DFT results

* RuRh2Pt6 (C2/m), (001) facet, 7.8 Å thick film: HSE06 density of states N(E) averaged over approximately E_F ± 0.2 eV 0.856 states/eV per atom
* Zr2PtSi2Ge (Pmn21), (100) facet, 4.0 Å thick film: r2SCAN+SOC (remark: doubtful: it includes the strain energy of another functional's geometry) surface energy σ 1.53 J/m^2
* InNbO3, neutral In-on-Nb antisite in a sheet, 30-atom cell: r²SCAN vertical height h between the lowest and highest atoms 4.745 Å, mean outward displacement of first-shell atoms from the defect site 0.152 Å, maximum change in position of a host atom 0.295 Å
* AgGaSTe (Cc), Zn substituting for Ga, 1 in 8: r2SCAN+SOC (remark: doubtful: it includes the strain energy of another functional's geometry) substitutional energy 0.53 eV
* SrPt2Si (P6222): PET-OMAD-S (machine-learned potential) (remark: without LO-TO splitting) highest phonon wavenumber at q = 0 (without LO–TO splitting) 467 1/cm
* GeSi3 (P-4m2), Sn substituting for Si (site 3 of 4), 1 in 24: r2SCAN+rVV10 substitutional energy 0.54 eV
* Fe3Ga2 (R-3m), (11-20) surface, 8.1 Å film: PBEsol surface energy σ 2.04 J/m^2
* LuScHfO5 (Cmc21): r²SCAN calculated largest gap near E_F 5.163 eV, calculated energy gap between occupied and unoccupied states 5.163 eV
* GaSH (P1), As substituting for S (site 1 of 2), 1 in 8: r2SCAN+rVV10 (remark: doubtful: the cell isn't fully relaxed) calculated largest gap near E_F 1.736 eV, calculated energy gap between occupied and unoccupied states 0.169 eV
* Na2PbMnCl6 (R3), S dopant on a Cl site (SCl) (site 1 of 2), substituted fraction x = 1/24: r²SCAN calculated largest gap near E_F 1.662 eV, calculated energy gap between occupied and unoccupied states 0.400 eV
* BaCo2N2 (I4/mcm), B dopant on a N site (BN), substituted fraction x = 1/12: optB86b-vdW density of states N(E) averaged over approximately E_F ± 0.4 eV 0.388 states/eV per atom
* GaSn2Sb (I-42d), (110) surface, 11.2 Å film: HSEsol electron work function 4.27 eV
* Sc2VO5 (I-4), Sb dopant on a vanadium site (Sb(V)) (4-fold site), substituted fraction x = 1/5: r2SCAN+rVV10 total spin moment per cell 5 μ_B, highest spin moment of any atom 1.006 μ_B
* Sc2O, (101)-oriented film, with a thickness of about 12 Å: PBEsol electron work function 3.06 eV
* Y2Sc4InN7 (Imm2), neutral In-on-Y antisite (InY) (site 2 of 2), periodic cell with 28 atoms: HSE06 calculated largest gap near E_F 1.757 eV, calculated energy gap between occupied and unoccupied states 1.757 eV
* ScSb3Se4Te2 (P1), neutral missing Te atom (VTe) (site 1 of 2), periodic cell with 30 atoms: r2SCAN+D3(BJ) calculated largest gap near E_F 0.620 eV, calculated energy gap between occupied and unoccupied states 0.620 eV
* Y3Cu4Zn2 (C2/m), (110) facet, 11.6 Å thick film: r2SCAN+rVV10 electron work function 3.62 eV
* Ni5Sn (Cmmm), (100) facet, 5.5 Å thick film: PBEsol net magnetization 0.23 Bohr magnetons per atom
* K2UF6 (P-62m): HSE06 (remark: doubtful: it includes the strain energy of another functional's geometry) ΔH_f -3.62 eV atom⁻¹
* Ti4Fe2PdPtSb4 (I-4): GW (G0W0@HSE06) calculated E_gap 1.06 eV
* La2Y3LuO9 (P3m1), neutral Li interstitial, 45-atom cell, from the pure elements: r2SCAN+D3(BJ)-ATM (remark: doubtful: it includes the strain energy of another functional's geometry) energy of formation 1.71 eV
* BaAs3 (P21/c), (010) facet, 3.9 Å thick film: r²SCAN mean nearest-neighbour distance 2.653 Å, slab thickness d between the centres of the outermost atoms 4.129 Å, min. internuclear distance 2.394 Å
* Zr6ZnSb2 (P-62m), (10-10) facet, 19.8 Å thick film: LDA (remark: doubtful: it includes the strain energy of another functional's geometry) surface energy σ 1.78 J/m^2
* Co3Ag2Al (C2/m), (100) surface, 12.2 Å film: r²SCAN (remark: doubtful: it includes the strain energy of another functional's geometry) surface energy σ 1.67 J/m^2
* SnPt3SSe7 (P3m1), neutral missing Pt atom (VPt) (site 1 of 3), periodic cell with 36 atoms: r²SCAN density of states N(E) averaged over approximately E_F ± 0.4 eV 0.185 states/eV per atom
* FrHO (Cmc21): PET-MAD-S 1.6 (machine-learned potential) (remark: doubtful: it relaxed to a cell whose proportions differ from the given one's by over 8%) cell volume per atom 19.7 Å^3/atom
* Rb6TeSF2 (Fm-3m): HSE06 cell volume per atom 32.4 Å^3/atom
* LaNiAgSi2 (P4/nmm), neutral missing Ag atom (VAg), supercell size: 30 atoms, reference: pure elements: r2SCAN+rVV10 energy of formation 1.57 eV
* NbGe (P213), (001) facet, 12.7 Å thick film: LDA density of states N(E) averaged over approximately E_F ± 0.2 eV 0.541 states/eV per atom
* TaRh (P2/m): optB86b-vdW (remark: doubtful: it includes the strain energy of another functional's geometry) ΔH_f -0.45 eV atom⁻¹
* Au6CuAl2 (Fmmm), (001) facet, 6.2 Å thick film: vdW-DF2 (remark: doubtful: it includes the strain energy of another functional's geometry) surface energy σ 0.61 J/m^2
* Nb8As3P5 (Pmm2): PBEsol ΔH_f -0.97 eV atom⁻¹